Pd2AuBi2 (space group #127) | DFT (r2SCAN) | reflectance (450 nm): 60 % | reflectance (550 nm): 59 % | reflectance (633 nm): 60 % | reflectance (650 nm): 60 %
Ti2Pt3Cu4 (space group #12) | DFT (r2SCAN) | reflectance (450 nm): 59 % | reflectance (550 nm): 57 % | reflectance (633 nm): 57 % | reflectance (650 nm): 57 %
HfAu4Ga (space group #65) | DFT (r2SCAN) | reflectance (450 nm): 54 % | reflectance (550 nm): 52 % | reflectance (633 nm): 49 % | reflectance (650 nm): 49 %
PaTcIn (space group C2/m) | DFT (r2SCAN) | reflectance (450 nm): 50 % | reflectance (550 nm): 51 % | reflectance (633 nm): 53 % | reflectance (650 nm): 53 %
LaMnSi (space group P4/nmm) | DFT (r2SCAN) | reflectance (450 nm): 47 % | reflectance (550 nm): 49 % | reflectance (633 nm): 48 % | reflectance (650 nm): 48 %
Sr2MgRh2 (space group #127) | DFT (r2SCAN) | reflectance (450 nm): 52 % | reflectance (550 nm): 49 % | reflectance (633 nm): 51 % | reflectance (650 nm): 51 %
SrCa5Ag6 (space group #10) | DFT (r2SCAN) | reflectance (450 nm): 51 % | reflectance (550 nm): 64 % | reflectance (633 nm): 59 % | reflectance (650 nm): 56 %
Ag2Nb3TeS6 (space group #38) | DFT (r2SCAN) | reflectance (450 nm): 43 % | reflectance (550 nm): 37 % | reflectance (633 nm): 38 % | reflectance (650 nm): 38 %